Calculated properties

r2SCAN+U+rVV10 predicts that FeO (C2/c, no. 15) has a formation energy per atom of -1.45 eV atom⁻¹. As measured, FeO (Fm-3m) has a formation enthalpy of -64.62 kcal/mol, or -1.401 eV/atom (298 K).

r2SCAN+rVV10 predicts that C32GeNi7O32 (R3, no. 146) (remark: the magnetic order is undecided) has a total magnetic moment per atom of 0.03 μB/atom.

PBEsol gives the (112) surface of LaOsGe3 (I4mm) a surface energy σ of 1.35 J/m^2.

r²SCAN gives Ir2MgY2 (P4/mbm, no. 127) a mean E_vac for a set of vacancies of 1.19 eV.

r²SCAN gives Hf5Sc (P-62m, no. 189) an atomic volume of 22.5 Å³/atom.

HSE06 gives BeO3Zn2 (Cmc21, no. 36) a calculated minimum direct energy gap of 3.98 eV.

r2SCAN+rVV10 predicts that AlCu2InSe4 (I-4, no. 82) has a theoretical density of 5.34 g/cm³, an energy above the lowest-energy combination of other phases of 4 meV atom⁻¹ and a cohesive energy of 3.82 eV atom⁻¹.

HSE06 with spin-orbit coupling gives Sc2TeS2 (Immm) a calculated band-gap energy of 1.43 eV.

r²SCAN predicts that Ca4PtZn3 (Pmm2) has a shear modulus G of 19 GPa and a Young's modulus of elasticity of 49 GPa.

r²SCAN predicts that neutral V(Ce) in CeHf7O16 (P-1, no. 2) (in the cerium-rich limit) has a formation energy of 14.51 eV.

HSE06 gives Mg(NO3)2 (Pa-3) a total magnetic moment per atom of 0.00 μB/atom.

r²SCAN gives NiP2Tb (I-4m2, no. 119) a theoretical density of 6.98 g/cm³, an energy above the lowest-energy combination of other phases of 28 meV atom⁻¹ and an electronic DOS g(E_F) of 0.31 per eV per atom.

LDA against the same mixture relaxed again gives half-Heusler AuScSn (compare: mixture) an energy above the competing phase assemblage in the local-density approximation of -129 meV atom⁻¹.

r2SCAN+U predicts that a neutral W vacancy in Li2NiW2O8 (P-1) has a change in net magnetic moment per vacancy of 0.00 μ_B.

r²SCAN predicts that the (114) surface of VNi (I41/amd) has a surface energy σ of 2.56 J/m^2.

r2SCAN+U gives Cd2NiO6Te (P21/c, no. 14) a total magnetic moment per atom of 0.00 μB/atom.